Simulation summary

La2CuFeO6 in C2/m
functional: r2SCAN+U
site moments (Cu): -0.90 μB
site moments (Fe): 3.76 μB

BaYAu2Ge2 in No. 164
functional: DFT-r2SCAN
electrons per atom (filled shells, Ba 5p): 6.0
band centre from the Fermi level (filled shells, Ba 5p): -13.63 eV
electrons per atom (filled shells, Y 4d): 2.1
band centre from the Fermi level (filled shells, Y 4d): -2.98 eV
electrons per atom (filled shells, Au 5d): 9.6
band centre from the Fermi level (filled shells, Au 5d): -4.94 eV

CoAl2Se4 in R-3m
functional: DFT-HSE06
computed band gap: 1.99 eV

Y2Cu2O2SeS in P4mm
functional: DFT-r2SCAN
bulk over shear modulus: 2.31
longitudinal sound speed: 5.03 km/s
transverse sound speed: 2.64 km/s
mean sound speed: 2.95 km/s
Debye temperature: 350 K
minimum lattice thermal conductivity: 0.91 W/(m K)

Nb3SeI4Cl3 in No. 156
functional: r2SCAN+rVV10
electrons per atom (filled shells, Nb 4d): 4.1
band centre from the valence band top (filled shells, Nb 4d): -2.38 eV
electrons per atom (filled shells, Se 4p): 4.2
band centre from the valence band top (filled shells, Se 4p): -2.77 eV
electrons per atom (filled shells, I 5p): 5.2
band centre from the valence band top (filled shells, I 5p): -2.53 eV

MnCr2GeTe6 in No. 146
functional: r2SCAN+rVV10
net magnetic moment: 0.93 μB per atom

C10H17N3O6 in No. 2
functional: r2SCAN+rVV10
nearest neighbours (H–O): 0.97 Å
nearest neighbours (C–H): 1.08 Å
nearest neighbours (O–N): 1.23 Å
nearest neighbours (C–O): 1.26 Å
nearest neighbours (C–C): 1.37 Å
nearest neighbours (C–N): 1.43 Å

Sn2Ta2O7 in Fd-3m
functional: r2SCAN shifted to the HSE06 gap
direct absorption at 589 nm: 0.00 per μm
efficiency of an ideal solar cell 0.5 μm thick by direct absorption: 12.3 %

Zr5Mn4Rh in No. 123
functional: DFT-r2SCAN
states at the Fermi level: 0.92 per eV per atom

RhCuSn4 in No. 141
functional: DFT-r2SCAN
colour CIELAB (L*): 85
colour CIELAB (a*): -1
colour CIELAB (b*): 5
colour CIELAB (C*): 5

YZr3Rh4 in R-3m
functional: DFT-r2SCAN
nearest neighbours (Zr–Rh): 2.62 Å
nearest neighbours (Y–Rh): 3.06 Å

W4Cr5 in I4/mmm
functional: DFT-r2SCAN
states at Fermi level with spin-orbit coupling: 0.25 per eV per atom
cohesive energy with spin-orbit coupling: 5.15 eV/atom